Computed values

Task: estimate the DFT (r2SCAN) result for a Zn atom (bonded to 4 O at 1.87 to 1.99 Å) in amorphous Ga-Zn oxide (Ga:Zn = 1:1) (defect-free, quenched sample 6) (remark: such values missed their lab check; a learned potential made the glass).
Answer: C_Q (e²qQ/h) of ⁶⁷Zn -16.5 MHz and ηQ 0.35

Q: What does HSE06 on r2SCAN geometries give for a Zn atom (bonded to 4 O at 1.93 to 2.05 Å) in Ga-Zn-O in the amorphous phase (Ga:Zn at. ratio 1:5) (sample 4, generated by quenching, no defect introduced) (remark: such values missed their lab check; a learned potential made the glass)?
A: The C_Q (e²qQ/h) of ⁶⁷Zn is 16.4 MHz.

Q: What does DFT (r2SCAN) give for a Zn atom (bonded to 4 O at 1.94 to 2.02 Å) in In-Zn-O in the amorphous phase (In:Zn at. ratio 1:2) (sample 3, generated by quenching, no defect introduced) (remark: such values missed their lab check; a learned potential made the glass)?
A: The C_Q (e²qQ/h) of ⁶⁷Zn is 16.3 MHz and the ηQ is 0.72.